r2SCAN+rVV10 predicts that Rb₂HgPdCl₆ (I4/mmm) has a volume of 27.8 Å³/atom.
r²SCAN predicts that AuSiAs (C2) has a shear modulus of 43.4 GPa, a Young's modulus of 111 GPa, a Poisson ratio of 0.29, a density of 8.02 g/cm³, a hydrostatic bulk modulus of 72.4 GPa and a universal anisotropy index of 2.8.